HfCrFeAl(110) in F-43m, cubic, 4.3 Å film by DFT-PBEsol → magnetic moment 0.90 μB per atom
MgMnCu2S4 in I-42m, (100) surface, 5.3 Å film by r2SCAN+rVV10 → magnetic moment 0.38 μB per atom
CoCrP₂(010) in P2₁/m, monoclinic, 10.7 Å film by DFT (LDA) → magnetic moment 0.10 μB per atom
ZrMnPt2 in I-4m2, (100) surface, 5.9 Å film by DFT-r2SCAN → magnetic moment 0.98 μB per atom